Computed values

| Compound | Symmetry | System | Functional | Remark | Result |
|---|---|---|---|---|---|
| ZnBeSeTe | P3m1 | - | DFT (PBEsol) | - | mean atomic volume 22.3 Å³/atom |
| tantalum boride Ta2B | I4/mcm | - | r2SCAN-L | - | electronic density of states near the Fermi level (within about 0.2 eV) 0.462 states/eV per atom |
| CS2 | Cmce | ε_biax = -2.4% in the (001) plane, all other strains zero | CAM-B3LYP | - | calculated Eg^dir 6.974 eV; median energy of optical excitations 8.479 eV |
| ordered Ta0.1Nb0.9 | P4/mmm | (001) biaxial strain, ε = +1% | DFT (LDA) | doubtful: the k-mesh, or the interpolation on it, may be too coarse | electronic density of states near the Fermi level (within about 0.2 eV) 1.615 states/eV per atom |
| Y-Ni-Sn compound Y3Ni3Sn | Cmcm | - | MACE-MPA-0 (machine-learned potential) | - | minimum optical phonon frequency ω_min at the Γ point (imaginary modes negative) 49.47 1/cm |
| Y-Pd-Zn compound YPd2Zn | Pmma | constrained to the YNi2Zn lattice | DFT (r2SCAN) | - | electronic density of states near the Fermi level (within about 0.2 eV) 0.455 states/eV per atom |
| C10H3Br2Cl2IN2 | P1 | - | HISS | - | calculated Eg^dir 4.522 eV |
| SbGa3Se4Te2 | Cm | - | DFT (r2SCAN) | - | crystallographic density Dx 5.006 g/cm^3; mean nearest-neighbour distance 2.462 Å; lattice parameter a 13.48 Å; unit-cell parameter b 3.986 Å; c-axis lattice parameter 12.96 Å; β (conventional cell) 120.8 deg |